Simulation summary

When LiCa2Mg3 intermetallic in P63/mmc is calculated with DFT-r2SCAN, the mass density is 1.57 g cm⁻³, the decomposition energy ΔE_d (compound minus competing phases) is 2 meV per atom, the cohesive energy of the solid is 1.92 eV per atom and the D(E_F) is 0.63 per eV per atom.
When the barium mercury cadmium arsenide Ba4HgCdAs4 in Cm is calculated with DFT-r2SCAN, the maximum eigenvalue of the hole effective-mass tensor is 1.22 mₑ, the hole density-of-states effective mass is 0.52 mₑ, the splitting between the top two valence bands at the VBM is 0.15 eV, the minimum energy spacing between the highest and second-highest valence bands near the band edge is 0.09 eV, the contrast in directionality between electrons and holes is 6.1 and the average effective mass of the heavier carrier is 0.45 mₑ.
We ran DFT-r2SCAN on Mg2Pt2Sn intermetallic in P3m1 and found that its a* − b* is -1.
When the magnesium platinum germanide MgPtGe in Pnma is calculated with DFT-r2SCAN, the magnetic moment is 0.00 μ_B/atom.
We ran DFT-r2SCAN on AuGa8 in R-3m and found that its magnetic moment is 0.00 μ_B/atom.
When CuInCl2 in I-4m2 is calculated with DFT-r2SCAN, the high-frequency dielectric constant is 5.96, the lowest Γ-point optical vibrational wavenumber is 8 cm-1, the highest phonon frequency at Γ with the non-analytical term correction is 227 cm-1 and the mean wavenumber of the polar vibrational modes is 8 cm-1.
When La3Cu4P4O2 in I4/mmm is calculated with DFT-r2SCAN, the magnetic moment is 0.00 μ_B/atom.
We ran DFT-r2SCAN on the praseodymium hydride PrH3 in I4/mmm (remark: 4f levels left out) and found that its maximum n-type power factor along the best axis at 600 K (τ = 10 fs) is 87.3 μW/(cm K²), its peak thermoelectric power factor (PF) for holes along the most favourable axis at 600 K with a constant relaxation time of 10 fs is 43.2 μW/(cm K²), its n-type conductivity mass at 600 K and a doping level of 10²⁰ cm⁻³ is 0.26 mₑ, its conductivity effective mass at a hole concentration of 10²⁰ cm⁻³ and 600 K is 0.58 mₑ and its two-signed Seebeck coefficient S (T = 600 K) is -73 μV/K.
When Zn2GaSbO6 in R3 is calculated with DFT-r2SCAN, the cell volume per atom is 10.7 A^3/atom.
When GaHf2GeTe2 in P-4m2 is calculated with DFT-r2SCAN, the enthalpy of formation is -0.70 eV per atom.
We ran a calculation of effective masses (r²SCAN on HSE06's structure, without spin-orbit coupling) on Mg2SiO4 in Cmc21 and found that its smallest principal effective mass of holes is 0.78 mₑ, its maximum eigenvalue of the hole effective-mass tensor is 28.59 mₑ, its splitting between the top two valence bands at the VBM is 0.12 eV, its minimum energy separation to the next conduction band for states near the CBM is 1.64 eV and its minimum energy spacing between the highest and second-highest valence bands near the band edge is 0.00 eV.
When InGaTeO6 in P312 is calculated with DFT-HSE06, the cell volume per atom is 10.8 A^3/atom.
When K2BiScTe4 in P2/m is calculated with DFT-r2SCAN, the static dielectric constant is 19.7.
We ran DFT-r2SCAN on β1-Mg3In and found that its phonon-limited resistivity at 300 K along the most conductive direction (r2SCAN) is 10.38 micro-ohm cm, its resistivity anisotropy ρ_max/ρ_min (r2SCAN) is 1.03, its Ziman resistivity ρ_e-ph at T = 77 K (r²SCAN) is 1.81 micro-ohm cm, its temperature coefficient of the phonon-limited resistivity at 300 K in r2SCAN is 0.358 % per K, its Drude relaxation time at 300 K (r2SCAN) is 12.6 fs and its Drude plasma frequency calculated with r2SCAN is 6.10 eV.
We ran PBE0 on ScOF in P21/m and found that its PBE0 band gap is 7.17 eV.
When Cd3Po2Se in Imm2 is calculated with DFT-r2SCAN, the enthalpy of formation is -0.48 eV per atom.